According to r2SCAN, Bi2Zn2CaBaH2 (Pm, no. 6) (2 + 2 superlattice) has a volume of 22.7 Å³ per atom.
According to HSE06, Ga2AuPdZr2 (P-3m1, no. 164) (2 + 2 superlattice) has an elastic Debye temperature of 315.5 K.
At the LDA level, Ca2SiGeO6 (Fm-3m) (1 + 1 superlattice) shows a mean electron mass of 0.34 electron masses.
According to r2SCAN, BiIn2CoLa (P4/mmm, no. 123) has an elastic constant C33 of 106.7 GPa, an elastic constant C44 of 22.37 GPa, a Poisson's ratio (Hill average) of 0.335, a longitudinal speed of sound in a polycrystal of 3.477 km/s, a transverse speed of sound in a polycrystal of 1.734 km/s and an elastic Debye temperature of 196.4 K.